Simulation summary

HSE06 on r²SCAN geometries run on amorphous Ga-Zn-O with Ga:Zn = 1:2, Zn atom (bonded to 4 O; 2.42 Å from the defect) at interstitial H (charge +1; as a hydroxyl; nearest metals Zn at 2.3 Å, Zn at 2.4 Å, Ga at 2.5 Å, Zn at 2.5 Å and Zn at 2.5 Å) (remark: such values missed their lab check; a learned potential made the glass) finished: QCC C_Q for Zn-67 = -14.8 MHz
HSE06 on r²SCAN geometries run on amorphous Ga-Zn-O with Ga:Zn = 1:5, Zn atom (bonded to 4 O at 1.90 to 2.06 Å), no defects, quench #3 (remark: such values missed their lab check; a learned potential made the glass) finished: QCC C_Q for Zn-67 = -19.5 MHz